Computed values

rhombohedral LiBiSe3 (No. 167), in the LiNbSe3 lattice by revTPSS -> D(E) averaged from about 0.2 eV below to about 0.2 eV above EF 0.789 states/eV per atom